{"compound": "α-molybdenum diboride", "system": "at p = 16 GPa", "method": "PBEsol", "change in volume [%]": -4.466}
{"compound": "2H-tin disulfide", "space_group": "P3̄m1, No. 164", "system": "at p = 4.5 GPa", "method": "PBE+D3(BJ)", "change in volume [%]": -9.425}